* amorphous 5:1:3 indium-gallium-zinc oxide, Zn atom (bonded to 4 O and 1 H; to 4 O without the defect; 1.94 Å from the defect) at interstitial H (charge -1; as H on metal; nearest metals Zn at 1.7 Å, Zn at 1.9 Å, In at 2.3 Å, Ga at 2.4 Å and Zn at 3.1 Å): r²SCAN (remark: not checked against measurements; a learned potential made the glass; usually not the lowest form at this charge; without the cell's charged background, about 0.2 eV higher per unit of positive charge; with the core hole its sign may differ) initial-state Zn 1s core-level shift (CLS) from the mean Zn binding energy in the defect-free film 0.12 eV, initial-state Zn 1s core-level shift (CLS) from the same atom's binding energy in the pristine structure -0.09 eV
* amorphous In-Ga-Zn oxide (In:Ga:Zn = 2:1:3), Zn atom (bonded to 4 O; 3.17 Å from the defect) at an O vacancy holding one H (charge -1; as H on metal; the missing O was bonded to 1 In and 3 Zn; nearest metals Zn at 2.0 Å, Zn at 2.2 Å, In at 2.2 Å, Zn at 2.4 Å and Zn at 3.2 Å): r²SCAN (remark: not checked against measurements; a learned potential made the glass; it may ionize in a larger cell; metals trap two of the electrons, and in HSE06 such forms are almost never as stable as charge +1; without the cell's charged background, about 0.2 eV higher per unit of positive charge; with the core hole its sign may differ) initial-state Zn 1s core-level shift (CLS) from the mean Zn binding energy in the defect-free film -0.20 eV, initial-state Zn 1s core-level shift (CLS) from the same atom's binding energy in the pristine structure 0.11 eV
* amorphous indium zinc oxide with an atomic In:Zn ratio of 1:3, Zn atom (bonded to 4 O; 2.13 Å from the defect) at an O vacancy with one H 2.5 Å away (charge -1; as H on metal; the missing O was bonded to 1 In and 3 Zn; the metals nearest to the vacant site are Zn at 1.5 Å, Zn at 1.7 Å, In at 2.1 Å, Zn at 2.1 Å and Zn at 3.1 Å): r²SCAN (remark: not checked against measurements; a learned potential made the glass; it may ionize in a larger cell; metals trap two of the electrons, and in HSE06 such forms are almost never as stable as charge +1; without the cell's charged background, about 0.2 eV higher per unit of positive charge; with the core hole its sign may differ) initial-state Zn 1s core-level shift (CLS) from the mean Zn binding energy in the defect-free film 0.43 eV, initial-state Zn 1s core-level shift (CLS) from the same atom's binding energy in the pristine structure 0.81 eV
* amorphous indium zinc oxide with an atomic In:Zn ratio of 2:1, Zn atom (bonded to 4 O; 3.52 Å from the defect) at an O vacancy holding two H (charge +2; as one H on metal and a hydroxyl; the missing O was bonded to 1 In and 2 Zn; nearest metals Zn at 1.7 Å, In at 2.1 Å, Zn at 2.5 Å, In at 3.4 Å and In at 3.5 Å): r²SCAN (remark: not checked against measurements; a learned potential made the glass; without the cell's charged background, about 0.2 eV higher per unit of positive charge; with the core hole its sign may differ) initial-state Zn 1s core-level shift (CLS) from the mean Zn binding energy in the defect-free film -0.20 eV, initial-state Zn 1s core-level shift (CLS) from the same atom's binding energy in the pristine structure 0.10 eV
* amorphous In-Zn oxide (In:Zn = 1:2), Zn atom (bonded to 3 O and 1 H; to 4 O without the defect; 1.65 Å from the defect) at an O vacancy holding one H (charge +1; as H on metal; the missing O was bonded to 3 Zn; nearest metals Zn at 1.7 Å, Zn at 1.8 Å, Zn at 2.7 Å, Zn at 2.9 Å and Zn at 3.2 Å): r²SCAN (remark: not checked against measurements; a learned potential made the glass; without the cell's charged background, about 0.2 eV higher per unit of positive charge; with the core hole its sign may differ) initial-state Zn 1s core-level shift (CLS) from the mean Zn binding energy in the defect-free film 0.65 eV, initial-state Zn 1s core-level shift (CLS) from the same atom's binding energy in the pristine structure 0.73 eV
* amorphous gallium zinc oxide with an atomic Ga:Zn ratio of 1:1, Zn atom (neighbours O at 1.91, 2.01 and 2.06 Å; H at 1.64 Å; nearest metal Zn at 2.87 Å; 1.64 Å from the defect) at an O vacancy holding one H (charge -1; as H on metal; the missing O was bonded to 2 Ga and 1 Zn; nearest metals Ga at 1.4 Å, Ga at 2.0 Å, Zn at 2.0 Å, Ga at 3.3 Å and Ga at 3.5 Å): r²SCAN (remark: not checked against measurements; a learned potential made the glass; metals trap two of the electrons; includes a lasting rearrangement of the glass; without the cell's charged background, about 0.2 eV higher per unit of positive charge; with the core hole its sign may differ) initial-state Zn 1s core-level shift (CLS) from the mean Zn binding energy in the defect-free film 0.59 eV, initial-state Zn 1s core-level shift (CLS) from the same atom's binding energy in the pristine structure 0.56 eV
* amorphous gallium zinc oxide with an atomic Ga:Zn ratio of 1:2, Zn atom (bonded to 4 O; 3.85 Å from the defect) at an O vacancy with one H 3.9 Å away (charge -1; as H on metal; the missing O was bonded to 4 Zn; the metals nearest to the vacant site are Zn at 1.6 Å, Zn at 1.8 Å, Zn at 1.9 Å, Zn at 2.1 Å and Zn at 2.9 Å): r²SCAN (remark: not checked against measurements; a learned potential made the glass; it may ionize in a larger cell; metals trap two of the electrons, and in HSE06 such forms are almost never as stable as charge +1; without the cell's charged background, about 0.2 eV higher per unit of positive charge; with the core hole its sign may differ) initial-state Zn 1s core-level shift (CLS) from the mean Zn binding energy in the defect-free film -0.04 eV, initial-state Zn 1s core-level shift (CLS) from the same atom's binding energy in the pristine structure 0.16 eV
* amorphous 1:3:6 indium-gallium-zinc oxide, Zn atom (bonded to 5 O; to 4 O without the defect; 2.64 Å from the defect) at interstitial H (charge -1; as a hydroxyl; nearest metals Zn at 2.3 Å, Zn at 2.4 Å, Ga at 2.6 Å, Zn at 2.6 Å and In at 3.0 Å): r²SCAN (remark: not checked against measurements; a learned potential made the glass; metals trap two of the electrons, and in HSE06 such forms are almost never as stable as charge +1; includes a lasting rearrangement of the glass; without the cell's charged background, about 0.2 eV higher per unit of positive charge; with the core hole its sign may differ) initial-state Zn 1s core-level shift (CLS) from the mean Zn binding energy in the defect-free film -0.45 eV, initial-state Zn 1s core-level shift (CLS) from the same atom's binding energy in the pristine structure -0.48 eV
* amorphous 1:1:4 indium-gallium-zinc oxide, Zn atom (bonded to 4 O; 2.78 Å from the defect) at interstitial H (charge -1; as a hydroxyl; nearest metals Zn at 2.5 Å, Zn at 2.7 Å, Zn at 2.8 Å, Zn at 2.8 Å and Ga at 3.0 Å): r²SCAN (remark: not checked against measurements; a learned potential made the glass; metals trap two of the electrons, and in HSE06 such forms are almost never as stable as charge +1; without the cell's charged background, about 0.2 eV higher per unit of positive charge; with the core hole its sign may differ) initial-state Zn 1s core-level shift (CLS) from the mean Zn binding energy in the defect-free film -0.09 eV, initial-state Zn 1s core-level shift (CLS) from the same atom's binding energy in the pristine structure 0.10 eV
* amorphous 5:1:6 indium-gallium-zinc oxide, Zn atom (bonded to 4 O; 3.58 Å from the defect) at interstitial H (charge +1; as a hydroxyl; nearest metals Zn at 2.4 Å, Ga at 2.5 Å, In at 2.7 Å, In at 2.7 Å and In at 3.0 Å): r²SCAN (remark: not checked against measurements; a learned potential made the glass; includes a lasting rearrangement of the glass; without the cell's charged background, about 0.2 eV higher per unit of positive charge; with the core hole its sign may differ) initial-state Zn 1s core-level shift (CLS) from the mean Zn binding energy in the defect-free film -0.17 eV, initial-state Zn 1s core-level shift (CLS) from the same atom's binding energy in the pristine structure -0.13 eV
* amorphous gallium zinc oxide with an atomic Ga:Zn ratio of 1:5, Zn atom (bonded to 3 O and 1 H; to 4 O without the defect; 1.74 Å from the defect) at an O vacancy holding two H (charge +2; as one H on metal and a hydroxyl; the missing O was bonded to 4 Zn; nearest metals Zn at 1.9 Å, Zn at 2.0 Å, Zn at 2.4 Å, Zn at 2.7 Å and Zn at 3.5 Å): r²SCAN (remark: not checked against measurements; a learned potential made the glass; without the cell's charged background, about 0.2 eV higher per unit of positive charge; with the core hole its sign may differ) initial-state Zn 1s core-level shift (CLS) from the mean Zn binding energy in the defect-free film 0.77 eV, initial-state Zn 1s core-level shift (CLS) from the same atom's binding energy in the pristine structure 1.07 eV
* amorphous 3:2:1 indium-gallium-zinc oxide, Zn atom (neighbours O at 1.98, 1.98 and 1.99 Å; H at 1.67 Å; nearest metal Zn at 3.15 Å; 1.67 Å from the defect) at an O vacancy with one H 2.4 Å away (charge -1; as H on metal; the missing O was bonded to 1 In, 1 Ga and 2 Zn; the metals nearest to the vacant site are In at 1.7 Å, In at 1.9 Å, Ga at 2.5 Å, In at 2.5 Å and In at 3.4 Å): r²SCAN (remark: not checked against measurements; a learned potential made the glass; it may ionize in a larger cell; metals trap two of the electrons, and in HSE06 such forms are almost never as stable as charge +1; without the cell's charged background, about 0.2 eV higher per unit of positive charge; with the core hole its sign may differ) initial-state Zn 1s core-level shift (CLS) from the mean Zn binding energy in the defect-free film 0.38 eV, initial-state Zn 1s core-level shift (CLS) from the same atom's binding energy in the pristine structure 0.25 eV